With DFT-PBEsol, we obtain for S substituting for O in Ca₂LaBiO₆ (R3̄) (4.17% S) (remark: doubtful) a calculated widest gap near the Fermi level of 1.759 eV.

With DFT-PBEsol, we obtain for Li₈TeSe₃O₁₆ (P2) a calculated gap between filled and empty levels of 2.149 eV.